{"formula": "BN", "sg": "F-43m", "case": "interstitial Ta", "xc": "r2SCAN", "remark": "may be far off, from a poor partition", "Bader charge of the Ta atom in charge state +3 [e]": 2.29, "Bader charge of the Ta atom in charge state +2 [e]": 2.20, "Bader charge of the Ta atom in charge state +1 [e]": 2.07, "Bader charge of the Ta atom in charge state -1 [e]": 1.22}
{"formula": "tungsten trioxide (WO3)", "sg": "#14", "case": "tantalum interstitial defect", "xc": "r2SCAN", "Bader charge of the Ta atom in charge state +5 [e]": 3.04}
{"formula": "polar orthorhombic zirconia", "case": "tantalum dopant on a zirconium site", "xc": "r2SCAN", "Bader charge of the Ta atom in charge state +1 [e]": 3.05, "Bader charge of the Ta atom in charge state 0 [e]": 2.70, "Bader charge of the Ta atom in charge state -1 [e]": 2.36}
{"formula": "zinc blende GeSi", "case": "tantalum dopant on a germanium site", "xc": "r2SCAN", "Bader charge of the Ta atom in charge state +1 [e]": 0.91, "Bader charge of the Ta atom in charge state 0 [e]": 0.95, "Bader charge of the Ta atom in charge state -1 [e]": 0.89}
{"formula": "cristobalite-like germanium diselenide", "sg": "#122", "case": "tantalum dopant on a germanium site", "xc": "r²SCAN+rVV10", "Bader charge of the Ta atom in charge state +1 [e]": 1.84, "Bader charge of the Ta atom in charge state 0 [e]": 1.71, "Bader charge of the Ta atom in charge state -1 [e]": 1.85, "Bader charge of the Ta atom in charge state -2 [e]": 1.73}
{"formula": "indium aluminum arsenide (In3AlAs4)", "sg": "#215", "case": "tantalum interstitial defect, chemically ordered alloy", "xc": "r²SCAN+rVV10", "remark": "this charge state isn't settled", "Bader charge of the Ta atom in charge state +2 [e]": 1.18}
{"formula": "cubic yttrium oxide", "sg": "#206", "case": "tantalum interstitial defect", "xc": "r2SCAN", "Bader charge of the Ta atom in charge state -1 [e]": 0.50}
{"formula": "2H-molybdenum disulfide", "case": "tantalum dopant on a molybdenum site", "xc": "r²SCAN+rVV10", "Bader charge of the Ta atom in charge state -1 [e]": 1.82}